DFT-r2SCAN gives the (110) surface of cubic Ca2Sn (Fm-3m) (10.6 Å film) an electron affinity of 2.77 eV.
HISS+SOC predicts that a two-dimensional structure of tungsten telluride WTe$_2$ has an electron affinity of 3.64 eV.
HSE06+D3 gives a two-dimensional structure of monoclinic Hf$_3$ZrSe$_6$Te$_2$ (Cm) (1 monolayer) an electron affinity of 4.81 eV.
SOGGA gives the (100) surface of orthorhombic Ag$_3$PTe$_4$ (Pmn2$_1$) (8.6-Å-thick slab) an electron affinity of 3.52 eV.
AM05 predicts that the (010) surface of monoclinic CsBC$_2$F$_8$ (P2$_1$/m) (3.8-Å-thick slab) has an electron affinity of 0.34 eV.
DFT-HSE06 predicts that the (010) surface of monoclinic Sr$_2$CdTeO$_6$ (C2/m) (11.5-Å-thick slab) has an electron affinity of 4.14 eV.
DFT (LDA) predicts that the (001) surface of trirutile MgBi$_2$O$_6$ (14.7-Å-thick slab) has an electron affinity of 6.72 eV.
DFT-r2SCAN predicts that a (010)-oriented slab of silver palladium fluoride Ag$_2$PdF$_4$ (film thickness ~9 Å, plane indexed on the ordered lattice, H replacing the outermost F atoms) has an electron affinity of 4.74 eV.